Simulation summary

amorphous In-Zn oxide (In:Zn = 2:1), O atom (bonded to 3 In and 1 Zn; 3.23 Å from the defect) at an O vacancy (charge +2; the missing O was bonded to 3 In; nearest metals In at 1.9 Å, In at 2.2 Å, In at 2.5 Å, In at 3.0 Å and In at 3.2 Å); HSE06 on r2SCAN geometries (remark: such values missed their lab check; a learned potential made the glass); NQCC C_Q for ¹⁷O: -3.96 MHz